## β-Si3N4(10-10) with surface group densities of 4.5 nm⁻² for NH2 and 4.5 nm⁻² for NH, etch step (*N)SiF3 + H2O(g) → *NH + SiF3(OH)(g) (H2O breaking the last Si-N back bond; once the site has reacted with 2 HF; the site also has a dative bond to *NH2), 1.32 nm² cell
r2SCAN+rVV10 results
zero-point correction to the activation barrier (from the adsorbed state): -0.04 eV
zero-point correction to the transition-state energy (relative to the separated reactants): 0.04 eV
zero-point correction to the adsorption energy before reaction: 0.08 eV
zero-point correction to the reaction energy (from the separated reactants to the separated products): 0.01 eV

## Ge(111), with one H on each top Ge atom, etch step (*Ge)GeCl3 + Cl(g) → *Ge• + GeCl4(g) (Cl• breaking the last Ge-Ge back bond; once the site has reacted with 2 HCl), 1.25 nm² cell
r2SCAN+rVV10 results
zero-point correction to the activation barrier (from the adsorbed state): 0.01 eV